At the r²SCAN+rVV10 level, Al2Ga2TiO8 in C2/m, No. 12 (remark: doubtful) shows a CBM effective mass of 2.10 m_e. According to HSE06 hybrid DFT, Cs2SCl4Br2 in I4/mmm has a CBM effective mass of 0.65 m_e. At the BEEF-vdW level, Al4TiGeO10 in Amm2, No. 38 shows a CBM effective mass of 4.65 m_e. According to r²SCAN+SOC, Pb2HgSSe2 in P3m1 has a CBM effective mass of 0.15 m_e. According to DFT-LDA, ScGaAl3As5 in Imm2, No. 44 has a CBM effective mass of 0.93 m_e. According to r2SCAN meta-GGA, NaBe4P3 in R-3m, No. 166 has a CBM effective mass of 0.35 m_e. At the r2SCAN meta-GGA level, K2PoI6 in I4/m, No. 87 shows a CBM effective mass of 0.59 m_e. According to OFR2, OsRuP4 in P2/m, No. 10 has a CBM effective mass of 0.81 m_e. According to TASK, CaIn2Te4 in Cccm, No. 66 has a CBM effective mass of 0.32 m_e. At the DFT (PBEsol) level, ordered CdSiP0.5Sb0.5As in C2, No. 5 shows a CBM effective mass of 0.08 m_e. According to mTASK, CdAl4As4S in R3m has a CBM effective mass of 0.34 m_e. According to DFT-LDA, ZnIn2HfO6 in R3, No. 146 has a CBM effective mass of 0.27 m_e. At the DFT (PBEsol) level, NaKAuAs in Ama2, No. 40 shows a CBM effective mass of 0.28 m_e. According to r2SCAN meta-GGA, Sn2HfSiO8 in Imm2, No. 44 has a CBM effective mass of 0.31 m_e. According to r2SCAN meta-GGA, Rb2InBiBr5Cl in P1, No. 1 has a CBM effective mass of 0.43 m_e. At the r2SCAN meta-GGA level, LiNbOsSn in F-43m, No. 216 shows a CBM effective mass of 0.38 m_e.